First-principles data

Within vdW-DF-C09, Ti8Mo2NiPt (I4/mmm) (remark: doubtful: it includes the strain energy of another functional's geometry) is found to have a ΔE_mix vs. P4/mmm Ti4MoNi and P4/mmm Ti4MoPt of -3.448 meV/atom.